Within r²SCAN+rVV10, CuPd(110) on LaScO3(001) (orthorhombic perovskite structure) (remark: this method failed a lab check: a work of adhesion's change between two substrates) is found to have a work of separation (WoS) of 1.45 J m⁻², a work of adhesion W<sub>ad</sub> (at most 2γ_metal) of 1.45 J m⁻² and a wetting angle of 105 degrees.

Within r²SCAN+rVV10, the interface between W(110) and NbB(010) (CrB type) is found to have a work of separation (WoS) of 5.18 J m⁻², a work of adhesion W<sub>ad</sub> (at most 2γ_metal) of 5.18 J m⁻², a wetting angle of 71 degrees and an interface spacing of 2.29 angstrom.

scheelite-type SrZnF<sub>4</sub>(001) deposited on cubic AlAs(110) was studied in r²SCAN+rVV10, where its work of interfacial separation equals 1.25 J m⁻², its shortest nearest-neighbor distance across the interface equals 1.75 angstrom and its potential step due to the interface dipole equals -1.28 eV.

cubic ZnS(100) deposited on orthorhombic BaTiO<sub>3</sub>(010) was studied in r²SCAN+rVV10, where its work of interfacial separation equals 1.42 J m⁻², its shortest nearest-neighbor distance across the interface equals 1.96 angstrom and its potential step due to the interface dipole equals 2.69 eV.

zinc-blende AlSb(110) deposited on tetragonal GeO<sub>2</sub>(110) was studied in r²SCAN+rVV10, where its work of interfacial separation equals 1.50 J m⁻², its shortest nearest-neighbor distance across the interface equals 1.83 angstrom and its potential step due to the interface dipole equals -0.99 eV.

Within r²SCAN+rVV10, Ni(111) on ZrO2(210) (polar orthorhombic hafnia structure) (remark: this method failed a lab check: a work of adhesion's change between two substrates) is found to have a work of separation (WoS) of 1.41 J m⁻², a work of adhesion W<sub>ad</sub> (at most 2γ_metal) of 1.41 J m⁻² and a wetting angle of 115 degrees. Measurements on Ni on ZrO2 find a work of adhesion of 0.9 J/m² (liquid metal).

Within r²SCAN+rVV10, Ta(110) on PtSi(011) (MnP structure) (remark: this method failed its lab check) is found to have a work of separation (WoS) of 3.74 J m⁻², a work of adhesion W<sub>ad</sub> (at most 2γ_metal) of 3.74 J m⁻² and a wetting angle of 72 degrees.

Within r²SCAN+rVV10, MAX-phase V<sub>2</sub>GaC(0001) deposited on rhombohedral Al<sub>4</sub>C<sub>3</sub>(0001) (remark: this method failed a lab check: work of separation) is found to have a work of interfacial separation of 2.08 J m⁻².

Within r²SCAN+rVV10, orthorhombic MgSiN<sub>2</sub>(010) deposited on orthorhombic FeP<sub>2</sub>(010) is found to have a work of interfacial separation of 1.96 J m⁻², a shortest nearest-neighbor distance across the interface of 1.69 angstrom and a potential step due to the interface dipole of -1.71 eV.

Within r²SCAN+rVV10, orthorhombic P(010) deposited on tetragonal Sr<sub>3</sub>SiO<sub>5</sub>(101) is found to have a work of interfacial separation of 0.72 J m⁻², a shortest nearest-neighbor distance across the interface of 1.62 angstrom and a potential step due to the interface dipole of 1.62 eV.

tetragonal MgF<sub>2</sub>(110) deposited on cubic ScPdSb(110) was studied in r²SCAN+rVV10, where its work of interfacial separation equals 1.25 J m⁻², its shortest nearest-neighbor distance across the interface equals 2.06 angstrom and its potential step due to the interface dipole equals 0.12 eV.

Fm-3m HfO2(110) on Pna21 ZnGeN2(010) was studied in r²SCAN+rVV10, where its work of interfacial separation equals 1.64 J m⁻², its shortest nearest-neighbor distance across the interface equals 1.73 angstrom and its potential step due to the interface dipole equals -1.85 eV.